DFT results

Formula; Theory; Remark; Dissociation energy D_0 [eV]
the gas-phase dissociation Ti(GeH3)(NMe2)3⁺ → Ti(NMe2)3 + GeH3⁺; ωB97M-V//ωB97X-D3(BJ); not checked against measurements; 2.93